interstitial carbon near the interfaces of SiO2 with the two polar faces of 4H-SiC (model 3), depth 1.9 Å into 4H-SiC measured from interface 1, the (0001) Si face of 4H-SiC facing SiO2, 1 C and 2 Si bonding partners at charge +2, 4 Si at charge -2; TASK (remark: one site in one model; shallow levels aren't counted; the defect moves or rebonds away from this site; its depth differs with its charge); trap charge state in equilibrium with EF at Ev of 4H-SiC: 2 e; most stable charge state when EF lies at the CBM of 4H-SiC: -2 e